Formula; Functional; Remark; Result
Σ27 (115)[1-10] symmetric tilt grain boundary in fcc Al; DFT (r2SCAN); this method missed its lab check; "grain-boundary energy γ_GB 0.567 J/m^2; excess volume per area, ΔV/A 0.20 Å"
Σ51 (1 1 10)[1-10] symmetric tilt grain boundary in bcc W; DFT (PBEsol); the same calculation in r2SCAN missed its lab check; grain-boundary energy, γ_GB 2.195 J/m^2
asymmetric 38.8° grain boundary (-8 -11 10)/(16 -5 -2) (Σ95) in bcc Mo; RPBE; not checked against measurements; grain-boundary energy γ_GB 2.02 J/m^2
asymmetric 40.5° grain boundary (5 -14 3)/(-5 -13 6) (Σ23) in fluorite CoSi2; DFT (PBEsol); "not checked against measurements; a lower structure may exist; may depend on the cell's size"; grain-boundary energy γ_GB 1.33 J/m^2
(32-53) twin boundary of WC (WC structure); RPBE; not checked against measurements; grain-boundary energy, γ_GB 3.664 J/m^2
Σ5 (001) twist grain boundary in C11b MoSi2; DFT (r2SCAN); not checked against measurements; "grain-boundary energy γ_GB 2.357 J/m^2; excess volume per area, ΔV/A 0.25 Å"
the Σ59 (553)[1-10] symmetric tilt grain boundary in diamond-cubic Si; hybrid DFT (HSE06); "not checked against measurements; may depend on the cell's size"; grain-boundary energy, γ_GB 0.432 J/m^2
Σ77 (8-23)[11-2] symmetric tilt grain boundary in fcc Cu; DFT (PBEsol); the same calculation in r2SCAN missed its lab check; grain-boundary energy, γ_GB 0.846 J/m^2